Calculated properties

Within r2SCAN+rVV10, the short-circuited RuAl(001)/wz-Ga₀.₆₇Sc₀.₃₃N(0001)/RuAl(001) heterostructure with each electrode terminated by its Ru plane (8 cation planes thick, ordered alloy with zigzag chains of the rarer cation, CsCl-type RuAl strained to fit the film, single domain, planes counted from the interface that the polarization points away from) (remark: not checked against measurements; an interface reacted) is found to have a mean Bader charge per cation in cation plane 1 of 1.66 e, a mean Bader charge per cation in cation plane 2 of 1.70 e, a mean Bader charge per cation in cation plane 3 of 1.70 e, a mean Bader charge per cation in cation plane 4 of 1.70 e, a mean Bader charge per cation in cation plane 5 of 1.70 e and a mean Bader charge per cation in cation plane 6 of 1.69 e. Within HSE06 on r2SCAN geometries, a Zn atom (bonded to 5 O; 3.92 Å from the defect) at an O vacancy holding one H (charge +1; as H on metal; the missing O was bonded to 1 In, 2 Ga and 1 Zn; nearest metals Ga at 1.9 Å, In at 2.4 Å, Zn at 2.5 Å, Ga at 2.6 Å and Ga at 3.5 Å) in amorphous In-Ga-Zn-O (In:Ga:Zn = 3:2:1) (remark: such values missed their lab check; a learned potential made the glass; the sign means little, as η is near 1) is found to have a C_Q (e²qQ/h) of ⁶⁷Zn of -11.0 MHz. The reaction O-H* + O-SiH(NMe2)2* → (O)2SiH(NMe2)* + HNMe2 (later ligand exchange; following O-H* + SiH(NMe2)3 → O-SiH(NMe2)2* + HNMe2; the grafted Si is bonded to one O of the surface) on hydroxylated monoclinic HfO2(001), with 7.6 bridging OH per nm² (1.06 nm² cell) was studied in RPBE//r2SCAN+rVV10 (remark: r2SCAN+rVV10 missed its lab check on barriers; a higher saddle may lie on the way; a lower path may exist; the by-product is still bonded), where its ΔE‡_rev (adsorbed products → TS) equals 0.04 eV. Within optB88-vdW//rev-vdW-DF2, SiH₂I₂* dissociation to SiH₂I* + I* on the (101̄2) face of Si-terminated NbSi₂ carrying 3.9 N(CH₃)₂ per nm² (1.53 nm² cell) (remark: the same calculation in rev-vdW-DF2 missed its lab check on clean surfaces' barriers; the layer rearranges into a higher form than its reference, and a lower one may exist; only an estimate, as no saddle converged; it binds differently on the clean surface) is found to have a ΔΔE_TS (covered − clean, each vs. gas phase) of 1.81 eV. Within HSE06-D3(BJ)//r2SCAN+rVV10, the etch step (*Ge)2GeI2 + I2(g) → (*Ge)GeI3 + *GeI (I2 breaking the Ge-Ge back bond; once the site has reacted with 1 HI) on Ge(111), with one H on each top Ge atom (1.25 nm² cell) (remark: r2SCAN+rVV10 missed its lab check on barriers; a ligand bridges two atoms, which the equation doesn't show; a lower path may exist; other bonds change too) is found to have a reverse reaction barrier of 0.30 eV. Within LAK on r2SCAN geometries, an O atom (bonded to 3 In and 1 Ga at 1.89 to 2.41 Å) in amorphous InGaO_x (In/Ga = 2/1) (defect-free, quenched sample 3) (remark: such values missed their lab check; a learned potential made the glass) is found to have a C_Q(¹⁷O) of 2.79 MHz. Within DFT-PBEsol, the (3 3 2̄) face of MoSi₂ (C11b structure, unreconstructed, vicinal to (110), lowest-energy edge termination in PBEsol at midway chemical potentials, whose least coordinated atom is Si with 5 neighbours, with 1 more Si atom per period than the crystal and its terraces would have) (remark: not checked against measurements) is found to have a work function of 4.32 eV. Within rev-vdW-DF2 with HSE06 band edges, Sn on Zn's site in Zn4SeS3 (P-43m) (an ordered alloy, with the pure elements as reservoirs) (remark: not checked against measurements) is found to have a formation energy ΔEf with the Fermi level at the center of the bandgap of 2.06 eV and a stable charge state q at midgap EF of 0.00 e. Within DFT-PBEsol, a 4-atom Ir nucleus on F-covered α-Al₂O₃(0001) with an areal density of 15.3 bridging F atoms per nm² (unreacted with the surface) (remark: the same calculation in r2SCAN+rVV10 missed its lab check; the program warned about an electronic state) is found to have a total energy difference, heaped or upright configuration minus flat-lying configuration of -0.17 eV. the first saddle point along the reaction coordinate for W–O cleavage by HF₂⁻ in water (WO₃ modeled as a WO₂(OH)-OWO₂OH cluster) (1 further explicit water, etchant at 1 mol/L, a path on which the metal first binds the new group; at this point: W-F forms and H transfer) was studied in B3LYP-D4/C-PCM (remark: the vibrations don't confirm a saddle), where its distance between the central W and the leaving O equals 1.966 angstrom, its W···F distance for the bond being formed equals 2.728 angstrom and its angle between the incoming and leaving groups at the reaction center equals 83 deg. Within optB88-vdW//rev-vdW-DF2, the surface step Si₃H₈(ads) → SiH₃SiH₂(ads) + SiH₃(ads) on Ni/Si-terminated NiSi(111) with a preadsorbed iPr-amd coverage of 1.3 nm⁻² (1.54 nm² cell, iPr-amd: N,N'-diisopropylacetamidinate) (remark: the same calculation in rev-vdW-DF2 missed its lab check on clean surfaces' barriers; the layer rearranges into a higher form than its reference, and a lower one may exist) is found to have an activation energy of the reverse reaction from the separately adsorbed products of 2.21 eV and a saddle-point energy with respect to the gaseous reactant of 0.08 eV. Within DFT-HSE06, C_O-Ti_Zr in m-ZrO₂ (charge -1, spin 1/2, on the O site with 4 Zr at a mean 2.21 Å, about C1 symmetry, nucleus: Ti with 6 O at 1.91 to 2.42 Å and 1 C at 1.99 Å, part of the defect, 1.99 Å from the atom with the most spin) (remark: transition-metal guests' couplings missed their lab check; this charge is never the stable one; the orbital term is left out, and may be large) is found to have a dipolar hyperfine constant T for ⁴⁷Ti (A∥ = a_iso + 2T) of -0.56 MHz. Within DFT-r2SCAN, near-interface oxygen vacancy in a-La₂O₃/a-SiO₂ (2.9 Å into the amorphous La2O3 from interface 2, at a site bonded to 4 La) (remark: one site in one model; shallow levels aren't counted; includes a wider rearrangement of the stack; the carrier is trapped on other atoms nearby; a lower structure may be missing) is found to have a stable charge state at the VBM of amorphous La₂O₃ of 2 e and a stable charge q with the Fermi energy at the amorphous La₂O₃ conduction-band edge of 0.00 e. Within ωB97M-V/C-PCM//B3LYP-D4, the aqueous cleavage of the Sn-O bond of Sn(OH)-OSnOH (a cluster model of SnO) by OH⁻ (3 further explicit waters, etchant at 1 mol/L, hydrolysis) (remark: this method missed its lab check; includes the metal's uptake of water; the metal may hold too few waters; forms with a further bridge, which can be much lower, were left out) is found to have a reactant-complex free energy at 25 °C, referenced to the free reactants of -127.3 kJ mol⁻¹ and a ΔG(separated reactants → product complex) at 25 °C of -107.4 kJ mol⁻¹. hydroxylated bixbyite Y₂O₃(111) (3.1 bridging OH nm⁻²) after exchange of 0.5 OH nm⁻² for Br (1.94 nm² cell) was studied in r2SCAN+rVV10, where its mean net atomic charge (Bader) before modification, surface Y that gains 1 added Br neighbors equals 2.23 e, its Q_Bader (mean, after modification) of surface Y bonded to 1 added Br equals 2.20 e, its initial mean bond distance to back-bonded O neighbours, intact bonds, for surface Y that takes up 1 added Br equals 2.276 angstrom and its mean Y–O back-bond length after modification, intact back bonds of surface Y bonded to 1 added Br equals 2.264 angstrom. Within r2SCAN molecular dynamics, a recoiling Ga atom in GaSb (F-43m) (bonded to 4 Sb, 144-atom cell at 0 K, kicked about 3° off [-1-1-1], 68° from pointing at a bonded neighbour, on a line that passes 2.3 Å from the Sb atom 4.5 Å ahead, one trajectory after a recoil of 6.31 eV) is found to have a PKA kinetic energy at t = 650.3 fs of 0.01 eV.